DFT results

[DFT (r2SCAN)] NaCu4Sb2 [R-3m], (11-20) surface, 6.4 Å film: DOS within ~0.2 eV of EF = 0.338 states/eV per atom
[PBEsol+D3(BJ)] Li2CaSi [P4/mmm], (110) surface, 5.0 Å film (remark: doubtful): DOS within ~0.2 eV of EF = 0.590 states/eV per atom
[DFT (PBEsol)] ordered Nb0.5Ta0.5C [P4/mmm], (110) face, 11.2 Å thick film: DOS within ~0.2 eV of EF = 0.352 states/eV per atom
[DFT (PBEsol)] RuIrNiSi6 [Imm2], (100) face, 3.9 Å thick film: DOS within ~0.2 eV of EF = 0.421 states/eV per atom
[PW91] TaWMo2 [Fm-3m], (110) face, 9.1 Å thick film: DOS within ~0.2 eV of EF = 0.740 states/eV per atom
[revPBE+SOC] alpha-elemental thallium: DOS within ~0.2 eV of EF = 0.379 states/eV per atom, Fermi-surface average of vF = 12.02 10⁵ m/s
[DFT (PBE)] Ni3Sn [Pmmn], (100) face, 8.4 Å thick film (remark: doubtful): DOS within ~0.2 eV of EF = 0.992 states/eV per atom
[DFT (PBE)] NiCu2Al4 [R3m], (11-20) face, 6.9 Å thick film: DOS within ~0.2 eV of EF = 0.515 states/eV per atom
[DFT (r2SCAN)] MoPt2-type VPt2, (001) face, 8.4 Å thick film: DOS within ~0.2 eV of EF = 1.246 states/eV per atom
[r2SCAN+rVV10] ordered ZrSnS0.5Se3.5 [Cm], free-standing 2D crystal, 2-layer: DOS within ~0.2 eV of EF = 0.128 states/eV per atom
[DFT (LDA)] Ta2NbC3 [Immm], (001) surface, 9.5 Å film: DOS within ~0.2 eV of EF = 0.419 states/eV per atom
[DFT (PBE)] face-centered cubic platinum: DOS within ~0.2 eV of EF = 1.870 states/eV per atom, Fermi-surface average of vF = 4.132 10⁵ m/s
[r2SCAN+rVV10] diamond cubic elemental tin: DOS within ~0.2 eV of EF = 0.032 states/eV per atom
[DFT (PBEsol)] CoNiB [Ima2], (010) face, 7.4 Å thick film: DOS within ~0.2 eV of EF = 0.973 states/eV per atom, spin polarization P close to the Fermi level = -19.42 %, largest on-site spin moment = 1.223 μB
[DFT (PBEsol)] Ag2NiSn [P4/nmm]: DOS within ~0.2 eV of EF = 0.435 states/eV per atom
[PW91] Ni2CuZn3 [P4/mmm]: DOS within ~0.2 eV of EF = 0.352 states/eV per atom
[r2SCAN+rVV10] C54 TiGe2 [Fddd]: DOS within ~0.2 eV of EF = 0.326 states/eV per atom
[DFT (r2SCAN)] NiCu4Al5 [Cm], (010) face, 4.1 Å thick film (remark: doubtful): DOS within ~0.2 eV of EF = 0.388 states/eV per atom
[optB88-vdW] TaNb3AsP3 [Cm], (010) surface, 8.4 Å film: DOS within ~0.2 eV of EF = 0.625 states/eV per atom
[rev-vdW-DF2] Hf2CN [P4/mmm]: DOS within ~0.2 eV of EF = 0.215 states/eV per atom, Fermi-surface average of vF = 9.129 10⁵ m/s
[DFT (PBEsol)] ordered WGe0.5Si1.5 [Amm2], (010) face, 6.9 Å thick film: DOS within ~0.2 eV of EF = 0.684 states/eV per atom
[r2SCAN+D3(BJ)] tantalum disulphide [R-3m], free-standing 2D crystal, 1-layer: DOS within ~0.2 eV of EF = 0.520 states/eV per atom
[DFT (LDA)] alpha-elemental chromium, (001) face, 7.0 Å thick film (remark: doubtful): DOS within ~0.2 eV of EF = 1.696 states/eV per atom
[DFT (PBE)] HfTiGe2Si2 [C2], (100) surface, 4.4 Å film (remark: doubtful): DOS within ~0.2 eV of EF = 0.673 states/eV per atom
[PBE+D3(BJ)] AuIn2Sb2 [P2/c], (001) face, 11.4 Å thick film: DOS within ~0.2 eV of EF = 0.332 states/eV per atom
[DFT (r2SCAN)] Li5In4 [P-3m1], (11-20) face, 7.1 Å thick film: DOS within ~0.2 eV of EF = 0.352 states/eV per atom
[DFT (PBEsol)] HfV3 [Cmmm], (100) face, 9.2 Å thick film: DOS within ~0.2 eV of EF = 1.262 states/eV per atom
[WC] NiCu6 [C2/m]: DOS within ~0.2 eV of EF = 0.431 states/eV per atom
[DFT (LDA)] AlCu [R-3m], (11-20) face, 9.6 Å thick film: DOS within ~0.2 eV of EF = 0.375 states/eV per atom
[DFT (r2SCAN)] diplatinum silicide [I4/mmm], (101) face, 9.8 Å thick film: DOS within ~0.2 eV of EF = 0.271 states/eV per atom
[DFT (r2SCAN)] Ag2Ni3Sn2 [Cm], (010) face, 8.0 Å thick film: DOS within ~0.2 eV of EF = 0.583 states/eV per atom
[vdW-DF-cx] VNbS4 [Cmmm], (010) face, 4.1 Å thick film: DOS within ~0.2 eV of EF = 1.200 states/eV per atom